First-principles data

| Compound | Symmetry | System | Method | Remark | Result |
|---|---|---|---|---|---|
| WMoGe2Si2(110) surface | No. 99 | film thickness 9.3 Å | DFT (PBE) | doubtful | density of states within about 0.2 eV of the Fermi level 0.561 states/eV per atom |
| B1 BaTe | - | neutral Te vacancy, 32-atom host supercell | AM05 | doubtful: the moment doesn't fit the electron count, so bands are partly filled on this k-mesh | net spin moment of the cell 0.755 μB; largest spin moment on one atom 0.016 μB |
| LaY5Al2O12 | No. 8 | - | DFT (PBEsol) | doubtful | hole mass (harmonic mean over directions) 1.945 m_e |
| BiSb3SeTe5 | No. 8 | neutral Sb vacancy (site 3 of 3), 30-atom host supercell | PBE+D3(BJ) | doubtful | net spin moment of the cell 0.040 μB; largest spin moment on one atom 0.003 μB |
| MgInAlO4(11-20) surface | No. 160 | film thickness 6.6 Å | DFT (PBEsol) | - | ionization potential 5.9 eV |
| NiAl2O4 | No. 227 | - | DFT (PBEsol) | - | largest spin moment on one atom 1.498 μB |
| Ti5SnN6 | C2/m | - | DFT (PBEsol) | - | density of states within about 0.4 eV of the Fermi level 0.460 states/eV per atom |
| WMoS4 | No. 51 | neutral W vacancy, supercell size: 24 atoms, reference: pure elements | PET-OMat-S+D3(BJ) (machine-learned potential) | - | defect formation energy 6.5 eV |
| cubic perovskite SrTiO3 | - | neutral O self-interstitial, supercell size: 40 atoms, reference: pure elements | r2SCAN+rVV10 | - | defect formation energy 3.9 eV |
| YRh2Si2(100) surface | No. 139 | film thickness 6.0 Å | DFT-LDA | - | work function 4.2 eV |
| InAlPSb | No. 6 | - | DFT-LDA | - | energy of formation -0.2 eV per atom |
| TaW | Cmmm | - | PET-OMAD-S (machine-learned potential) | - | volume 17 Å³ per atom |
| NbW2S6 | No. 8 | sheet, 1 layer thick | rVV10 | - | work function 5.9 eV |
| CoAs(010) surface | No. 62 | film thickness 5.2 Å | DFT (PBE) | - | density of states within about 0.4 eV of the Fermi level 0.875 states/eV per atom; spin polarisation near the Fermi level -17.02 %; largest spin moment on one atom 0.575 μB |
| Ga3Al2P4As(010) surface | No. 8 | film thickness 5.8 Å | DFT (PBEsol) | - | electron affinity 5.1 eV |
| ZrTiVN3 | No. 164 | - | DFT (PBE) | - | lattice constant a 3.070 Å; lattice constant c 14.92 Å |